First-principles data

O vacancy with one H inside, in amorphous InHfO (cation ratio In:Hf = 5:1), site-averaged / HSE06 + transition-state theory with r2SCAN prefactors (remark: a learned potential made the glass; not checked against measurements; in r2SCAN it would probably ionise first at some sites) / log10 of the lowest-barrier hop's rate per second (charge +1, H moves among the metals, at 100 °C): -3.6 / log10 of the lowest-barrier hop's rate per second (charge +1, H moves among the metals, at 250 °C): 1.0 / log10 of the lowest-barrier hop's rate per second (charge +1, H moves among the metals, at 400 °C): 3.6
pristine (101̄0) facet of β-phase Si₃N₄, O atom (in C2H3O2; bonded to C, and to Si of the surface; one of 2 alike) of reacted acetic acid (split into C2H3O2 (on Si) and H (on N)), at a coverage of 0.76/nm² / PBEsol ΔSCF on r2SCAN+rVV10 geometries (remark: not checked against measurements; other products may be lower; less sure, as electrons probably drifted into a level that the hole pulls down) / core-level O 1s binding-energy shift (relative to O bonded to C in gaseous AcOH): 2.00 eV
baddeleyite (zirconium(IV) oxide), interstitial carbon (Cᵢ), M_tot = 0 μ_B at q = +4, M_tot = 1 μ_B at q = +3, metastable state at q = +4 / DFT-r2SCAN (remark: one charge is never the lowest (negative U); from an extrapolated curve; such barriers missed their lab check, and real ones can be far lower) / classical capture barrier from the configuration-coordinate curves (electron capture at charge +4): 0.12 eV
S replacing Ni at the coincidence interface of NiAl(110) with O-terminated α-quartz SiO₂(0001), 1.74 nm² of interface per solute atom, surface cell ratio 15:8, relative rotation 30°, residual SiO₂ strain 2.9% / 0.8% / RPBE (remark: the same calculation in r2SCAN missed its lab check; an idealized interface, with no sites tried inside the SiO2; the partner has distorted; the fracture surfaces are metastable; a lower, rearranged form isn't counted; the conductor would break within itself first; the bare oxygen-rich face may have a lower form) / Rice-Wang change in the work of separation per solute atom (negative if embrittling) (solute on the NiAl fracture surface): -1.01 eV
trinickel silicide in Pm3̄m, interstitial helium diffusion / r2SCAN + harmonic transition-state theory (remark: not checked against measurements; most of the impurity would be trapped at vacancies, so a measured diffusivity would be lower) / log10 of the diffusivity in m²/s (100 °C): -12.2 / log10 of the diffusivity in m²/s (400 °C): -9.4 / log10 of the diffusivity in m²/s (800 °C): -8.1 / activation energy of diffusion (Arrhenius slope at 400 °C): 0.47 eV / log10 of the diffusion prefactor D0 in m²/s (400 °C): -5.9
iPrOH adsorbed on hydroxylated bixbyite In2O3(111), with 3.4 bridging OH per nm², coverage 0.56 per nm², intact / HSE06-D3//r2SCAN+rVV10 (remark: not checked against measurements) / adsorption energy (negative if bound): -1.28 eV
model 3 of a 4H-SiC slab with SiO₂-covered polar surfaces, Si atom (bonded to 2 O at 1.64 to 1.67 Å, 1 C at 1.94 Å and 1 Si at 2.50 Å; 1.4 Å from the defect's centre; 1.3 Å into the amorphous SiO2 from the interface at the C face (000-1) of 4H-SiC) at an O vacancy (charge 0; 1.7 Å into the amorphous SiO2 from the interface at the C face (000-1) of 4H-SiC) in a stack / r2SCAN ΔSCF on HSE06 geometries (remark: atoms' shifts narrowly missed their lab check; one small model of the interface; the frozen core made Si's shifts 12% too large in test molecules) / core-level Si 2p binding-energy shift (relative to the same atom without the defect): -0.74 eV
amorphous In-Ga-Zn oxide (In:Ga:Zn = 2:1:1), O atom (bonded to 1 In, 1 Ga and 1 Zn at 1.86 to 2.15 Å), defect-free, quenched sample 8 / HSE06 on r2SCAN geometries (remark: such values missed their lab check; a learned potential made the glass; the sign means little, as η is near 1) / quadrupole coupling C_Q of ¹⁷O: 5.77 MHz
H interstitial near the Al₂SiO₅/GaN(0001) interface, depth 1.8 Å in a-Al₂SiO₅ from interface 1 (Ga-face GaN (0001) against Al₂SiO₅), coordinated by 1 O at q = +1, by 1 Si at q = -1, EF = E_VBM(GaN), H₂-molecule reference / DFT-HSE06 (remark: one site in one model; the H stays a proton, with its electrons on the stack's own atoms; not checked against measurements) / formation energy (charge 0): 1.94 eV
*Mo(CH₂CHCH₂)₄ → *Mo(CH₂CHCH₂)₃ + *CH₂CHCH₂ on Mo(110) (CH₂CHCH₂ precoverage 2.9 nm⁻²), 1.75 nm² of surface per periodic cell / harmonic transition-state theory on rev-vdW-DF2 (remark: this method missed its lab check on clean surfaces' barriers; the layer rearranges into a higher form than its reference, and a lower one may exist; the search may have missed a lower arrangement of the layer; no saddle, and the path may rise further; may be too fast, as any rise to the separated fragments isn't counted) / log10 of the forward rate constant in s⁻¹ (200 °C): 9.1 / log10 of the forward rate constant in s⁻¹ (300 °C): 9.8 / log10 of the forward rate constant in s⁻¹ (400 °C): 10.3
2H-WS2 (P63/mmc) with F on 6.25% of the S sites (2.3×10²¹ cm⁻³), bulk layered crystal, periodic array of neutral dopants, at the undoped r2SCAN+rVV10 lattice, site symmetry m, no spin-orbit coupling / LAK on r2SCAN+rVV10 geometries (remark: not checked against measurements; another form is close in energy, and other methods may prefer it) / energy of the conduction valley at 0.25 of the way from K to H relative to the band edge (undoped host): 0.164 eV / change on doping in the energy of the conduction valley at 0.25 of the way from K to H relative to the band edge: -0.009 eV
vacant S site near the amorphous HfO₂/monolayer MoS₂ interface, 1.5 Å into the monolayer MoS2 from interface 2, total charge +1, reaction: H in the S vacancy → the vacancy + H on a nearby anion / HSE06+D3(BJ) + transition-state theory with a kT/h prefactor (remark: one path at one site in one model; not checked against measurements) / log10 of the zero-point-corrected forward rate per second (at 125 °C): -8.9 / log10 of the zero-point-corrected forward rate per second (at 400 °C): 0.3
amorphous Al2O3 with 7.2 OH per nm², surface O atom (bonded to H and 2 Al, and to Hf of the adsorbate; donating an H bond to O; 1.2 Å below the adsorbate-free surface's top heavy atom) beside intact adsorbed Hf(NEtMe)4, coverage 0.45 per nm² / PBEsol ΔSCF on r2SCAN+rVV10 geometries (remark: its lab check passed, but had no case like this; one small patch, and a learned potential made the glass; the surface is metastable, as it has a lower form; at best metastable, as a reacted form is lower) / core-level O 1s binding energy (from the vacuum level of the adsorbate-free surface, calibrated to one measured line): 537.11 eV / core-level O 1s binding-energy shift (relative to the substrate's own line): 1.07 eV
an extra Ga atom in amorphous Ru70Ta30, relaxed from the largest voids, mean over sites / DFT-r2SCAN (remark: not checked against measurements; a learned potential made the glass; other atoms move most in some hops) / solution energy at the easiest hop's saddle (against bulk Ga): 1.01 eV
a 2-atom Al cluster on monolayer 1T-HfS2, lowest form found, unreacted with the surface / r2SCAN+rVV10 (remark: this method missed its lab check) / binding energy per atom against isolated adatoms (positive if bound): -0.07 eV / energy to detach one atom as an isolated adatom: -0.14 eV / energy per atom relative to the bulk metal: 1.43 eV / binding energy per atom against free atoms (positive if bound): 2.31 eV
fluorinated monoclinic HfO₂(001) surface with 7.6 bridging F atoms per nm², F atom (bonded to Cl; F-Cl 1.66 Å) of intact adsorbed ClF3, at a coverage of 0.95/nm² / PBEsol ΔSCF on r2SCAN+rVV10 geometries (remark: not checked against measurements; one of several forms of this termination; the surface is metastable, as it has a lower form; at best metastable, as a reacted form is lower; less sure, as electrons probably drifted into a level that the hole pulls down) / core-level F 1s binding-energy shift (relative to F bonded to Cl in gaseous ClF3, 1.71 Å from its heavy neighbour): 0.24 eV
aluminium nitride, complex of a substitutional gallium impurity at the aluminum site and interstitial hydrogen (Ga_Al–Hᵢ), charge -1, Cs symmetry, local vibrational mode: the 2nd highest of 3 / DFT-r2SCAN / harmonic wavenumber: 1700 cm-1 / harmonic wavenumber (D in place of the defect's H): 1222 cm-1
bare (0001) surface of hexagonal La₂O₃, etch step CH3F(g) → CH3 (on 1 O) + F (on 3 La), with the surface's La-O formed (CH3F breaking its C-F bond), computational cell spanning 1.20 nm² in the surface plane / HSE06-D3(BJ)//r2SCAN+rVV10 (remark: not checked against measurements) / activation barrier (from the adsorbed state): 2.27 eV / transition-state energy (relative to the separated reactants): 1.87 eV / reverse barrier: 3.45 eV
h-BN in P63/mmc, Al on B's site next to O on N's site, at the measured lattice, charge -1, atom: O with 2 B at 1.43 Å and 1 Al at 1.91 Å, part of the defect / PBEsol ΔSCF on r2SCAN geometries (remark: such values missed their lab check) / core-level O 1s binding-energy shift (relative to O on N's site at charge +1): -3.58 eV
Si(100)-(2×1), with one Br on each dimer atom, one impact of a neutral 5 eV F atom, incident along the normal, on a line that passes 0.93 Å from Br 2.1 Å above the top and 0.70 Å from Si at the top, slab at 0 K / r2SCAN molecular dynamics (remark: one trajectory, not a mean) / greatest depth of the F (below the host's highest atom, negative above it): -2.84 Å / closest approach of the projectile to any Br atom: 1.52 Å / closest approach of the projectile to any Si atom: 2.97 Å / greatest recoil energy of any of the slab's Si atoms: 0.08 eV / greatest recoil energy of any of the slab's Br atoms: 1.73 eV
clean GaAs(111)A-2×2, neutral S atom on As's site, 1.66 nm² cell / r2SCAN+rVV10 / Bader charge of the S atom (in the second atomic layer (a threefold site)): -0.90 e / Bader charge of the S atom (in the fourth atomic layer): -0.95 e / Bader charge of the S atom (in the sixth atomic layer): -0.96 e
amorphous GaZnO_x (Ga/Zn = 1/2), O atom (neighbours Zn at 1.82 Å (which has 3 O), Zn at 1.93 Å (4 O), Zn at 1.95 Å (5 O); 3.61 Å from the defect) at an O vacancy (charge +2; the missing O was bonded to 2 Ga and 2 Zn; nearest metals Zn at 2.1 Å, Ga at 2.5 Å, Ga at 2.6 Å, Ga at 2.6 Å and Zn at 2.7 Å) / DFT-r2SCAN (remark: not checked against measurements; a learned potential made the glass; without the cell's charged background, about 0.2 eV higher per unit of positive charge; with the core hole its sign may differ) / initial-state O 1s binding-energy shift (relative to its element's mean in the defect-free film): -0.73 eV / initial-state O 1s binding-energy shift (relative to the same atom without the defect): -0.38 eV
first reaction intermediate formed when H₂SO₄ breaks the Mo-O bond of MoO₂(OH)-OMoO₂OH (a model cluster for MoO₃) in water, 3 further explicit waters, etchant at 1 mol/L, its parts already together, a path on which the metal first binds the new group; at this point: with the bond whole and a new group other than water on the metal / B3LYP-D4/C-PCM / Mo-O distance (bond to the leaving group): 1.894 Å
the aqueous cleavage of the Si-N bond of Si(OH)2F-NHSiH3 (a cluster model of silicon nitride) by water (helped by NH3), 3 further explicit waters, etchant at 1 mol/L, associative path / ωB97M-V/C-PCM//B3LYP-D4 (remark: this method missed its lab check) / Gibbs energy of the reactant complex relative to the separated reactants (25 °C): 13.3 kJ/mol / Gibbs energy of the first transition state relative to the separated reactants (Si-O forms and H transfer, 25 °C): 38.4 kJ/mol / Gibbs energy of the first intermediate relative to the separated reactants (adduct, 25 °C): 16.1 kJ/mol / Gibbs energy of the second transition state relative to the separated reactants (H transfer, 25 °C): 34.8 kJ/mol / Gibbs energy of the second intermediate relative to the separated reactants (adduct, 25 °C): 12.8 kJ/mol / Gibbs energy of the third transition state relative to the separated reactants (Si-N breaks, 25 °C): 14.0 kJ/mol
amorphous In-Ga-Zn-O (In:Ga:Zn = 1:1:2), Zn atom (with a share of the trapped electrons; neighbours O at 1.97, 2.01 and 2.49 Å; nearest metal Ga at 2.58 Å; 1.67 Å from the defect) at an O vacancy with one H 2.2 Å away (charge -1; as H on metal; the missing O was bonded to 2 Ga and 1 Zn; the metals nearest to the vacant site are Ga at 1.6 Å, Zn at 1.7 Å, Ga at 2.7 Å, Zn at 3.1 Å and Zn at 3.2 Å) / LAK ΔSCF on r2SCAN geometries (remark: not checked against measurements; a learned potential made the glass; metals trap two of the electrons, and in HSE06 such forms are almost never as stable as charge +1; includes a lasting rearrangement of the glass; without the cell's charged background, about 0.2 eV higher per unit of positive charge) / core-level Zn 2p binding-energy shift (relative to its element's mean in the defect-free film): 0.06 eV
unsupported ultrathin film of rutile-phase GeO₂ (P42/mnm) consisting of 6 cation planes parallel to (110), p(2×1) cell, clean slab / r2SCAN+rVV10 (remark: not checked against measurements) / effective coordination number in cation layer 1 (counted from the surface, mean of both faces): 5.3 / effective coordination number in cation layer 2 (counted from the surface, mean of both faces): 6.0 / effective coordination number in cation layer 3 (counted from the surface, mean of both faces): 6.0
hafnium metal in P6₃/mmc, interstitial boron diffusion, along the fastest diffusion direction, in the (001) plane / RPBE + harmonic transition-state theory on rescaled r2SCAN geometries and vibrations (remark: the same calculation in r2SCAN missed its lab check on diffusivities) / log10 of the diffusivity in m²/s (100 °C): -33.5 / log10 of the diffusivity in m²/s (400 °C): -21.0 / log10 of the diffusivity in m²/s (800 °C): -15.3 / activation energy of diffusion (Arrhenius slope at 400 °C): 2.07 eV / log10 of the diffusion prefactor D0 in m²/s (400 °C): -5.6
4H-SiC(0001), with one H on each top Si atom, recoil ejection of C from the surface, kick 50° from the outward normal at a random open azimuth to the C atom, which has 4 C-Si bonds to the surface and lies 2.10 Å below the highest atom, 0.98 nm² cell at 0 K, one trajectory after a recoil of 21.06 eV / r2SCAN molecular dynamics / force pulling the C back (at 47.19 fs): 1.22 eV/Å / force pulling the C back (at 56.82 fs): 0.74 eV/Å / force pulling the C back (at 68.33 fs): 0.43 eV/Å / force pulling the C back (at 80.17 fs): 0.25 eV/Å
free-standing (111) slab of polar orthorhombic (Pca21) Hf₀.₅Zr₀.₅O₂ with 5 cation layers, polar axis c, Hf and Zr in alternate planes, with 1 × (O replaced by N on the positive face and H⁺ added on the negative face) per 45 Å² cell / PBEsol on r2SCAN+rVV10 geometries (remark: not checked against measurements; sensitive to the arrangement of H) / vacuum level at the polarization's positive face minus that at its negative face: 0.49 eV
HBr adsorbed on Si-terminated Mo3Si(110) precovered with 7.4 Br per nm², 1.35 nm² cell / RPBE//rev-vdW-DF2 (remark: the same calculation in rev-vdW-DF2 missed its lab check on clean surfaces) / adsorption energy (negative if bound): 0.06 eV
reaction RuCl2(CO)3* → RuCl2(CO)2* + CO* on Ru/Si-terminated CsCl-type RuSi(110) precovered with 4.1 I per nm², 0.97 nm² of surface per periodic cell / optB88-vdW//rev-vdW-DF2 (remark: the same calculation in rev-vdW-DF2 missed its lab check on clean surfaces' barriers) / activation barrier from the adsorbed reactant: 1.58 eV / energy of the transition state relative to the gas-phase reactant: -0.37 eV
gaseous MnCp(CO)2(CNMe)⁺, cation of: dicarbonyl(cyclopentadienyl)(methyl isocyanide)manganese / ωB97M-V//ωB97X-D3(BJ) / ground-state spin multiplicity: 2